DFT results

## tetragonal CSi7 (P-4m2, #115), Si_C (q = 0), 32-atom simulation cell, C-rich chemical potentials
PBEsol results
defect formation energy: -1.73 eV

## orthorhombic Cd2Zn2SeTe3 (Pmm2, #25), Va_Zn (q = 0), 32-atom supercell, referenced to the pure elements
PBE results
defect formation energy: 2.48 eV

## orthorhombic Li4SrCaNb4O14 (Amm2, #38)
MACE-MPA-0+D3(BJ) (machine-learned potential) results
volume: 11.9 Å³/atom

## cubic Li3Bi, Va_Li (q = 0) (next to 4 Bi and 4 Li), supercell of 32 atoms
PBE results
mean outward shift of the defect site's first shell of neighbours: -0.386 Å
largest shift of a host atom: 0.797 Å